Q: What does MACE-MPA-0 (machine-learned potential) give for MnPt7 (space group I4/mmm)?
A: The C44 is 89.02 GPa, the isotropic Poisson ratio (VRH) is 0.363, the longitudinal sound velocity vl (polycrystalline) is 4.235 km s⁻¹, the transverse sound velocity vt of the polycrystalline aggregate is 1.966 km s⁻¹ and the ΘD (elastic) is 264.9 K.

Q: What does r²SCAN give for LaSr3Pd (space group I4mm)?
A: The C44 is 11.64 GPa, the isotropic Poisson ratio (VRH) is 0.250, the longitudinal sound velocity vl (polycrystalline) is 2.857 km s⁻¹, the transverse sound velocity vt of the polycrystalline aggregate is 1.649 km s⁻¹ and the ΘD (elastic) is 153.9 K.

Q: What does PET-OMat-S (machine-learned potential) give for ScPd2Al3 (space group P6/mmm)?
A: The C44 is 60.90 GPa, the isotropic Poisson ratio (VRH) is 0.286, the longitudinal sound velocity vl (polycrystalline) is 5.938 km s⁻¹, the transverse sound velocity vt of the polycrystalline aggregate is 3.248 km s⁻¹ and the ΘD (elastic) is 419.9 K.

Q: What does MACE-MPA-0 (machine-learned potential) give for HgCoS2 (space group R-3m) (remark: doubtful: it relaxed to a cell whose proportions differ from the given one's by over 8%)?
A: The C44 is 8.34 GPa, the isotropic Poisson ratio (VRH) is 0.354, the longitudinal sound velocity vl (polycrystalline) is 2.815 km s⁻¹, the transverse sound velocity vt of the polycrystalline aggregate is 1.338 km s⁻¹ and the ΘD (elastic) is 165.0 K.

Q: What does SevenNet-0 (machine-learned potential) give for Ga4Al3PAs6 (space group R3m)?
A: The C44 is 27.38 GPa, the isotropic Poisson ratio (VRH) is 0.299, the empirically predicted hardness HV is 4.593 GPa, the longitudinal sound velocity vl (polycrystalline) is 4.972 km s⁻¹, the transverse sound velocity vt of the polycrystalline aggregate is 2.661 km s⁻¹ and the ΘD (elastic) is 310.2 K.

Task: estimate the PET-OMat-S (machine-learned potential) result for NbCo4Ag5 (space group P4/mmm).
Answer: C44 68.85 GPa, isotropic Poisson ratio (VRH) 0.368, longitudinal sound velocity vl (polycrystalline) 4.291 km s⁻¹, transverse sound velocity vt of the polycrystalline aggregate 1.958 km s⁻¹ and ΘD (elastic) 265.5 K

Task: estimate the EAM (force field) result for Ni10CuPd (space group P-6m2).
Answer: C44 49.21 GPa, isotropic Poisson ratio (VRH) 0.308, longitudinal sound velocity vl (polycrystalline) 5.107 km s⁻¹, transverse sound velocity vt of the polycrystalline aggregate 2.688 km s⁻¹ and ΘD (elastic) 396.7 K

Q: What does PET-MAD-S 1.6 (machine-learned potential) give for Al7PAs4Sb2 (space group R3m)?
A: The C44 is 33.21 GPa, the isotropic Poisson ratio (VRH) is 0.259, the empirically predicted hardness HV is 5.513 GPa, the longitudinal sound velocity vl (polycrystalline) is 5.492 km s⁻¹, the transverse sound velocity vt of the polycrystalline aggregate is 3.133 km s⁻¹ and the ΘD (elastic) is 357.8 K.